DFT results

RPBE run on Ta on the W site at the (112)[1-10] symmetric tilt grain boundary in C11b WSi2, one segregated atom for every 0.82 nm² of boundary (remark: not checked against measurements) finished: E_seg,min (from a substitutional site in bulk WSi2, negative if bound) = -0.58 eV